Computed values

r2SCAN molecular dynamics run on initially bare Ge(100), with buckled dimers (p(2×2)), then modified (added F: 3.1 per nm²), recoil ejection of GeF from the surface, kick along the outward normal to the group GeF as a whole, which has 3 Ge-Ge bonds to the surface and whose Ge lies 1.67 Å below the highest atom, 1.28 nm² cell at 0 K, one trajectory after a recoil of 5.666 eV finished: normal translational energy of GeF at t = 174.07 fs = 0.66 eV, normal translational energy of GeF at t = 219.84 fs = 0.48 eV